Calculated properties

Compound, Symmetry, System, Theory, Remark, Result
bare tungsten(110), -, "reaction CH3O3S* + H2 → MeSO3H + H* at a full inhibitor layer of methanesulfonic acid (bound by MeSO3H → CH3SO3* + ½ H2; 6.1 per nm²), 1.48 nm² cell, gas at 10 Pa", transition-state theory on r²SCAN+rVV10, this method missed its lab check on layers' densities and losses; a higher saddle may lie on the way, "Arrhenius parameter E_a for the rate constant from the adsorbed state at 250 °C 1.09 eV; log10 A (s⁻¹), reaction from the adsorbed state, 250 °C 11.1; log10(k/s⁻¹) from the adsorbed state at 250 °C 0.6; log10(k_rev/s⁻¹) at 250 °C 9.5; log10 of the fraction of impinging molecules that react at 250 °C -12.3"
α-aluminium oxide, R-3c, "Sb_{Al}, in its lowest form at each charge", DFT (r2SCAN), not checked against measurements, "charge-state transition level (0/-1) referenced to the VBM 6.02 eV; shift per unit pressure of the (0/-1) defect level measured from the valence band edge, E_T − E_V 25 meV/GPa; d(E_C − E_T)/dp, 0/-1 level 25 meV/GPa"
single germanium vacancy near the boundary between SiO2 and (001) Si0.75Ge0.25 pseudomorphically strained to silicon, -, "7.7 Å into the Si0.75Ge0.25 from interface 1, at a site bonded to 1 Ge + 3 Si", DFT (r2SCAN), one site in one model; the same calculation in HSE06 missed its lab check, "effective correlation energy U (negative for negative-U behavior), charge state +1 0.41 eV"
reaction RhCp(CO)2* → Rh(CO)2* + (Cp)* on Rh(111) precovered with 12.7 H per nm², -, 1.57 nm² cell, optB88-vdW//rev-vdW-DF2, the same calculation in rev-vdW-DF2 missed its lab check on clean surfaces' barriers; DFT didn't follow the whole path; the clean surface's value is doubtful; it binds differently on the clean surface, "change in transition-state energy from the clean surface, with both energies relative to the gas 0.78 eV"
[Bi(NH3)3(H2O)3]³⁺ complex in water, -, "roughly octahedral, singlet", ωB97M-V/SMD//B3LYP-D4 with no outer waters, -, E_HOMO -11.229 eV; orbital energy of the possibly diffuse LUMO 0.376 eV; continuum solvation energy -1853.4 kJ mol⁻¹; total dipole moment (COM origin) 8.16 D
gaseous GeCl3(O2CH), -, -, PBE0-D3(BJ), -, r(Ge-Cl) between the central atom and the ligand 2.109 Å; shortest Ge-O bond length (center to ligand) 1.795 Å; longest Ge–O distance from central atom to ligand 2.874 Å; intrinsic atomic orbital (IAO) charge of the central Ge atom 1.19 e; central-atom Ge charge from Bader charge analysis 2.12 e
α-cristobalite SiO2(101) with 4.9 Q³ silanols/nm², -, "C atom (in C3H9AlNO; bonded to H, O and 2 C) of the adsorbed product of the step O-AlMe(OiPr)* + NH3 → O-Al(NH2)(OiPr)* + CH4 (earlier: AlMe2(OiPr) monomer binds at O-H and loses Me as CH4), coverage 0.61 per nm²", HSE06 ΔSCF on r²SCAN+rVV10 geometries, not checked against measurements; the product may have lower forms, "C 1s XPS chemical shift vs. C bonded to H, O and 2 C in gaseous dimethylaluminium isopropoxide 0.07 eV"
"tin-doped HfO2, monoclinic P21/c polymorph, 18.8% cation-site doping", -, "stress-free, one quasi-random Hf26Sn6O64 cell", DFT (PBEsol), not checked against measurements, total energy relative to the ferroelectric orthorhombic phase (Pca21) -45.0 meV per formula unit